Calculated properties

An O atom (bonded to 1 In, 1 Ga and 1 Zn; 3.63 Å from the defect) at interstitial H (charge -1; as a hydroxyl; nearest metals Zn at 2.5 Å, Ga at 2.6 Å, Ga at 2.6 Å, Zn at 2.7 Å and In at 3.0 Å) in amorphous InGaZnO₄ (a-InGaZnO₄) was studied in LAK on r²SCAN geometries (remark: such values missed their lab check; a learned potential made the glass; it may ionize in a larger cell; metals trap two of the electrons, and in HSE06 such forms are almost never as stable as charge +1; includes a lasting rearrangement of the glass), where its ¹⁷O quadrupolar coupling constant C_Q equals 5.12 MHz.